Calculated properties

According to HSE06 on r2SCAN geometries, an O atom (bonded to 1 In, 1 Ga and 2 Zn; 3.75 Å from the defect) at an O vacancy (charge 0; the missing O was bonded to 3 In and 1 Ga; nearest metals In at 1.9 Å, In at 2.0 Å, In at 2.5 Å, Ga at 2.5 Å and Ga at 2.9 Å) in amorphous InGaZnO4 (remark: such values missed their lab check; a learned potential made the glass) has a ¹⁷O C_Q of 3.09 MHz.